{"compound": "TaSiSb", "space_group": "P4/nmm", "method": "DFT-r2SCAN", "ρ [g/cm3]": 10.06, "mean nearest-neighbour distance [angstrom]": 2.700, "unit-cell parameter a [angstrom]": 3.658, "c-axis length [angstrom]": 8.156, "average nearest-neighbor distance at the 9-coordinate Sb site [angstrom]": 3.033}
{"compound": "MoW3SO7", "space_group": "Pm", "method": "r2SCAN+D3(BJ)", "ρ [g/cm3]": 8.839, "mean nearest-neighbour distance [angstrom]": 2.058, "unit-cell parameter a [angstrom]": 4.918, "unit-cell edge length b [angstrom]": 2.855, "c-axis length [angstrom]": 10.59, "cell angle beta (conventional cell) [deg]": 90.25}
{"compound": "silver aluminum gallium selenide Ag3Al2GaSe6", "space_group": "P31m", "method": "DFT-HSE06", "ρ [g/cm3]": 5.891, "mean nearest-neighbour distance [angstrom]": 2.549, "unit-cell parameter a [angstrom]": 6.478, "c-axis length [angstrom]": 7.145, "average distance between Al and its 6 nearest neighbours [angstrom]": 2.567, "average distance between Ga and its 6 nearest neighbours [angstrom]": 2.606}
{"compound": "Cd2Zn2SSe2Te", "space_group": "Cm", "method": "DFT-HSE06", "ρ [g/cm3]": 5.306, "mean nearest-neighbour distance [angstrom]": 2.498, "unit-cell parameter a [angstrom]": 13.89, "unit-cell edge length b [angstrom]": 4.186, "c-axis length [angstrom]": 7.366, "cell angle beta (conventional cell) [deg]": 100.3}